First-principles data

Within LAK, YPtGe2 (space group Immm) (r2SCAN structure, axes a < b < c) is found to have a ⟨v_F⟩ of 6.32 ×10⁵ m/s.
Lu7Pd2Te2 (space group Imm2) (structure optimized with r2SCAN, axes chosen so that b > c > a) was studied in GGA-PBEsol, where its ⟨v_F⟩ equals 2.58 ×10⁵ m/s.